DFT results

Task: estimate the r2SCAN ΔSCF on r2SCAN+rVV10 geometries result for a C atom (in C8H21HfN2O2; bonded to 3 H and N; one of 2 alike) of the adsorbed product of the step O-Hf(NEtMe)3* + glycol → O-Hf(NEtMe)2(OCH2CH2OH)* + HNEtMe (earlier: Hf(NEtMe)4 binds at O-H and loses NEtMe as HNEtMe) on SiO2(101) (α-cristobalite, single SiOH: 4.9 nm⁻²) (surface coverage 0.61 nm⁻²) (remark: its lab check passed, but had no case like this; the product may have lower forms).
Answer: core-level C 1s binding energy (from the vacuum level of the adsorbate-free surface, calibrated to one measured line) 290.91 eV

Task: estimate the RPBE ΔSCF on r2SCAN+rVV10 geometries result for a C atom (bonded to 3 H and C; one of 2 alike) of intact adsorbed AlMe2(OiPr) on Ir(111) surface with a 1/4 ML (2×2) oxygen overlayer in fcc hollow sites (surface coverage 0.98 nm⁻²) (remark: its lab check passed, but had no case like this; at best metastable, as a reacted form is lower).
Answer: core-level C 1s binding energy (from the Fermi level, calibrated to one measured line) 283.93 eV

Task: estimate the PBEsol ΔSCF on r2SCAN+rVV10 geometries result for a C atom (bonded to 3 H and Al, and to Hf of the surface) of intact adsorbed AlMe3 on amorphous HfO2 with a surface OH density of 6.7 nm⁻² (surface coverage 0.84 nm⁻²) (remark: its lab check passed, but had no case like this; one small patch, and a learned potential made the glass; a bond of the surface opens).
Answer: core-level C 1s binding energy (from the vacuum level of the adsorbate-free surface, calibrated to one measured line) 288.40 eV

Q: What does PBEsol ΔSCF on r2SCAN+rVV10 geometries give for a C atom (in C5H5Ru; bonded to H, 2 C and Ru; one of 5 alike) of the adsorbed product of the step Si-H* + RuCp2 → Si-Ru(C5H5)* + CpH on silicon (100) surface in the 2×1 reconstruction with one hydrogen atom bonded to each dimer atom (surface coverage 0.85 nm⁻²) (remark: its lab check passed, but had no case like this; the product may have lower forms; less sure, as electrons probably drifted into a level that the hole pulls down)?
A: The core-level C 1s binding energy (from the vacuum level of the adsorbate-free surface, calibrated to one measured line) is 289.74 eV.

Task: estimate the r2SCAN ΔSCF on r2SCAN+rVV10 geometries result for a C atom (bonded to 3 H and Ga; C-Ga 2.03 Å) of intact adsorbed GaMe3 on Ru(0001), with a quarter layer of O in hcp hollows (2×2) (coverage 0.99 per nm²) (remark: its lab check passed, but had no case like this; at best metastable, as a reacted form is lower).
Answer: core-level C 1s binding energy (from the Fermi level, calibrated to one measured line) 282.79 eV

Task: estimate the RPBE ΔSCF on r2SCAN+rVV10 geometries result for a C atom (in C5H15N2Si; bonded to 3 H and N; C-N 1.47 Å; one of 2 alike) of reacted SiMe2(NMe2)2 (split into C5H15N2Si (on Mo) and CH3 (on Mo)) on bare Mo(110) (coverage 0.89 per nm²) (remark: its lab check passed, but had no case like this; other products may be lower).
Answer: core-level C 1s binding energy (from the Fermi level, calibrated to one measured line) 285.69 eV

Q: What does r2SCAN ΔSCF on r2SCAN+rVV10 geometries give for a C atom (in C8H10O2Ru; bonded to 2 H, C and Ru; one of 2 alike) of the adsorbed product of the step Ru(dmbd)(CO)3 → Ru(dmbd)(CO)2* + CO* (dmbd = 2,3-dimethylbutadiene) on bare W(110) (coverage 0.88 per nm²) (remark: its lab check passed, but had no case like this; the product may have lower forms)?
A: The core-level C 1s binding energy (from the Fermi level, calibrated to one measured line) is 283.30 eV.